First-principles data

Task: estimate the r2SCAN+rVV10 result for a single platinum adatom at a close-packed step of Al(100).
Answer: energy change for attachment to the step from the lower terrace, relative to the terrace site -2.358 eV

Task: estimate the GGA-PBEsol result for Mg/Ti(0001) (single adatom, B step, triangular microfacet).
Answer: energy change for attachment to the step from the lower terrace, relative to the terrace site -0.172 eV